crystal  space group  system  method  remark  result
AsCV3  Cmcm  after r2SCAN structural relaxation, unit cell with a < c < b  r2SCAN + SOC  -  ballistic conductance per area (across the (111) plane) 0.642 ×10¹⁵ S/m²
ψ-Au3In2  -  cell and coordinates from the r²SCAN meta-GGA  DFT-HSE06  the lattice has imaginary phonons at 295 K in one or more functionals  ballistic conductance per area (across the (0001) plane) 0.484 ×10¹⁵ S/m²; ballistic conductance per area (across the (10-10) plane) 0.592 ×10¹⁵ S/m²; ballistic conductance per area (across the (11-20) plane) 0.575 ×10¹⁵ S/m²; ballistic conductance per area (across the (10-11) plane) 0.579 ×10¹⁵ S/m²
AuMg3  P63cm  cell and coordinates from the r²SCAN meta-GGA  DFT-HSE06  -  ballistic conductance per area (across the (0001) plane) 0.405 ×10¹⁵ S/m²; ballistic conductance per area (across the (10-10) plane) 0.484 ×10¹⁵ S/m²; ballistic conductance per area (across the (11-20) plane) 0.498 ×10¹⁵ S/m²; ballistic conductance per area (across the (10-11) plane) 0.471 ×10¹⁵ S/m²
GaPd2  Pnma  at the r2SCAN equilibrium geometry, lattice constants ordered b < a < c  DFT-PBEsol  -  ballistic conductance per area (across the (111) plane) 0.583 ×10¹⁵ S/m²
Al5Ni2Zr  I4/mmm  -  DFT-HSE06  not checked against measurements  ballistic conductance per area (across the (001) plane) 0.317 ×10¹⁵ S/m²; ballistic conductance per area (across the (100) plane) 0.511 ×10¹⁵ S/m²; ballistic conductance per area (across the (110) plane) 0.518 ×10¹⁵ S/m²; ballistic conductance per area (across the (101) plane) 0.499 ×10¹⁵ S/m²; ballistic conductance per area (across the (111) plane) 0.512 ×10¹⁵ S/m²; ballistic conductance per area (mean over all planes) 0.452 ×10¹⁵ S/m²
MgAu2Ga  P63/mmc  r2SCAN structure  DFT-PBEsol  -  ballistic conductance per area (across the (0001) plane) 0.355 ×10¹⁵ S/m²; ballistic conductance per area (across the (10-10) plane) 0.618 ×10¹⁵ S/m²; ballistic conductance per area (across the (11-20) plane) 0.591 ×10¹⁵ S/m²; ballistic conductance per area (across the (10-11) plane) 0.589 ×10¹⁵ S/m²
PdSe  P42/m  cell and coordinates from the r²SCAN meta-GGA  DFT-r2SCAN  its Fermi surface is small, so slight doping could change this greatly; it has a gap, or nearly one, in some functional, so may be no metal  ballistic conductance per area (across the (001) plane) 0.0179 ×10¹⁵ S/m²; ballistic conductance per area (across the (100) plane) 0.0160 ×10¹⁵ S/m²; ballistic conductance per area (across the (110) plane) 0.0160 ×10¹⁵ S/m²; ballistic conductance per area (across the (101) plane) 0.0165 ×10¹⁵ S/m²; ballistic conductance per area (across the (111) plane) 0.0162 ×10¹⁵ S/m²
Chevrel phase CdMo6S8  -  cell and coordinates from the r²SCAN meta-GGA  DFT-HSE06  -  ballistic conductance per area (across the (0001) plane) 0.223 ×10¹⁵ S/m²; ballistic conductance per area (across the (10-10) plane) 0.217 ×10¹⁵ S/m²; ballistic conductance per area (across the (11-20) plane) 0.218 ×10¹⁵ S/m²; ballistic conductance per area (across the (10-11) plane) 0.231 ×10¹⁵ S/m²
HfNiSi  Pnma  at the r2SCAN equilibrium geometry, lattice constants ordered b < a < c  LAK  -  ballistic conductance per area (across the (111) plane) 0.0652 ×10¹⁵ S/m²
D022 Al3Nb  -  D0₂₂ phase  DFT-PBEsol  not checked against measurements  ballistic conductance per area (across the (001) plane) 0.110 ×10¹⁵ S/m²; ballistic conductance per area (across the (100) plane) 0.0955 ×10¹⁵ S/m²; ballistic conductance per area (across the (110) plane) 0.0937 ×10¹⁵ S/m²; ballistic conductance per area (across the (101) plane) 0.104 ×10¹⁵ S/m²; ballistic conductance per area (across the (111) plane) 0.0998 ×10¹⁵ S/m²; ballistic conductance per area (mean over all planes) 0.106 ×10¹⁵ S/m²
Lu4Ni13C4  Cmmm  r2SCAN structure, axes c < a < b  DFT-HSE06  -  ballistic conductance per area (across the (001) plane) 0.230 ×10¹⁵ S/m²; ballistic conductance per area (across the (100) plane) 0.290 ×10¹⁵ S/m²; ballistic conductance per area (across the (010) plane) 0.250 ×10¹⁵ S/m²; ballistic conductance per area (across the (110) plane) 0.301 ×10¹⁵ S/m²; ballistic conductance per area (across the (101) plane) 0.242 ×10¹⁵ S/m²; ballistic conductance per area (across the (011) plane) 0.242 ×10¹⁵ S/m²
hcp Ru  P63/mmc  -  DFT-r2SCAN  not checked against measurements  ballistic conductance per area (across the (0001) plane) 1.68 ×10¹⁵ S/m²; ballistic conductance per area (across the (10-10) plane) 1.41 ×10¹⁵ S/m²; ballistic conductance per area (across the (11-20) plane) 1.47 ×10¹⁵ S/m²; ballistic conductance per area (across the (10-11) plane) 1.62 ×10¹⁵ S/m²; ballistic conductance per area (mean over all planes) 1.63 ×10¹⁵ S/m²
B19 IrW  -  at the r2SCAN equilibrium geometry, lattice constants ordered b < a < c  DFT-r2SCAN  -  ballistic conductance per area (across the (001) plane) 0.793 ×10¹⁵ S/m²; ballistic conductance per area (across the (100) plane) 1.01 ×10¹⁵ S/m²; ballistic conductance per area (across the (010) plane) 1.00 ×10¹⁵ S/m²; ballistic conductance per area (across the (110) plane) 1.06 ×10¹⁵ S/m²; ballistic conductance per area (across the (101) plane) 0.957 ×10¹⁵ S/m²; ballistic conductance per area (across the (011) plane) 0.992 ×10¹⁵ S/m²
Ga3Hf3Nb2  P63/mcm  cell and coordinates from the r²SCAN meta-GGA  DFT-PBEsol  -  ballistic conductance per area (across the (0001) plane) 0.253 ×10¹⁵ S/m²; ballistic conductance per area (across the (10-10) plane) 0.204 ×10¹⁵ S/m²; ballistic conductance per area (across the (11-20) plane) 0.209 ×10¹⁵ S/m²; ballistic conductance per area (across the (10-11) plane) 0.255 ×10¹⁵ S/m²
Mo2N  I41/amd  cell and coordinates from the r²SCAN meta-GGA  r2SCAN + SOC  the lattice has imaginary phonons at 295 K in one or more functionals  ballistic conductance per area (across the (001) plane) 0.841 ×10¹⁵ S/m²; ballistic conductance per area (across the (100) plane) 0.925 ×10¹⁵ S/m²; ballistic conductance per area (across the (110) plane) 0.918 ×10¹⁵ S/m²; ballistic conductance per area (across the (101) plane) 0.915 ×10¹⁵ S/m²; ballistic conductance per area (across the (111) plane) 0.919 ×10¹⁵ S/m²
Ir3Si5Y2  Ibam  crystal structure from r2SCAN, cell edges c, a, b in order of increasing length  DFT-PBEsol  -  ballistic conductance per area (across the (111) plane) 0.279 ×10¹⁵ S/m²